monoclinic HfO2(010) between TiN(001) electrodes with 3.7 more O per nm², Ti vacancy (in the electrode's outer plane; nearest its centre are Ti at 1.8 Å, O at 2.0 Å and N at 2.1 Å) in a stack | PBEsol on r2SCAN geometries (remark: atoms' shifts narrowly missed their lab check; one small model of the interface; includes a wider rearrangement of the stack; atoms move off their sites) | defect-induced Hf 4f core-level binding-energy shift without final-state effects, for an individual atom 3.1 Å from the defect centre 0.02 eV | defect-induced N 1s core-level binding-energy shift without final-state effects, for an individual atom 3.5 Å from the defect centre -0.03 eV | defect-induced O 1s core-level binding-energy shift without final-state effects, for an individual atom 3.6 Å from the defect centre 0.06 eV
a-HfO$_{2}$ on monolayer MoS$_{2}$, O dangling bond (backed by two Hf) (charge 0; spin moment 1 μB; 1.2 Å into the amorphous HfO2 from the interface; nearest its centre are O at 0.0 Å, Hf at 2.1 Å and Hf at 2.2 Å) in a stack | PBEsol on HSE06+D3(BJ) geometries (remark: atoms' shifts narrowly missed their lab check; one small model of the interface) | defect-induced Hf 4f core-level binding-energy shift without final-state effects, for an individual atom 3.9 Å from the defect centre 0.03 eV | defect-induced O 1s core-level binding-energy shift without final-state effects, for an individual atom 4.0 Å from the defect centre -0.02 eV | defect-induced O 1s core-level binding-energy shift without final-state effects, for an individual atom 4.1 Å from the defect centre -0.06 eV
a-HfO$_{2}$/a-Al$_{2}$O$_{3}$ stack, O vacancy (charge +2; 0.5 Å into the amorphous HfO2 from the interface; nearest its centre are O at 1.3 Å, Hf at 1.7 Å and O at 1.9 Å) in a stack | PBEsol on HSE06 geometries (remark: atoms' shifts narrowly missed their lab check; one small model of the interface; includes a wider rearrangement of the stack; atoms move off their sites) | defect-induced Hf 4f core-level binding-energy shift without final-state effects, for an individual atom 3.2 Å from the defect centre -0.30 eV | defect-induced O 1s BE shift without final-state effects (one atom 3.6 Å from the defect center, lower signed value of the 2 site types there) 0.29 eV | initial-state O 1s BE shift due to the defect for the atom with the higher of 2 distinct values 3.6 Å from its center 0.60 eV | defect-induced Hf 4f core-level binding-energy shift without final-state effects, for an individual atom 3.8 Å from the defect centre 0.53 eV | defect-induced O 1s core-level binding-energy shift without final-state effects, for an individual atom 3.9 Å from the defect centre 0.64 eV